Computed values

Q: What does DFT-PBE give for GaTaC2 in P63mc (on the lattice of GaVC2)?
A: The lowest zone-center optical phonon frequency (negative if imaginary) is 47.68 cm⁻¹.

Task: estimate the r2SCAN+rVV10+SOC result for ZrC in P63/mmc (at 5 GPa).
Answer: N(E$_F$) 0.145 states/eV per atom